Computed values

We ran LAK on r2SCAN geometries on the F-43m ZnTe host with indium incorporated at 3.12% of the zinc lattice positions (5.6×10²⁰ cm⁻³) (ordered neutral dopants, r2SCAN+rVV10 lattice parameters of the pristine host, spin-orbit coupling neglected) (remark: not checked against measurements) and found that its mean energy of the minority-spin In s level in the conduction band (above the valence band edge) is 2.41 eV, its bottom of the minority-spin In s level in the conduction band (above the valence band edge) is 2.19 eV, its top of the minority-spin In s level in the conduction band (above the valence band edge) is 2.53 eV, its filling of the minority-spin In s level in the conduction band is 0.0 % and its share on In of the minority-spin In s level in the conduction band is 34 %.